Within revPBE, the neutral Ru vacancy in RuAl$_2$ (I4/mmm) (27-atom host supercell, Al-rich regime) (remark: doubtful: it includes the strain energy of another functional's geometry) is found to have a formation energy of 0.79 eV.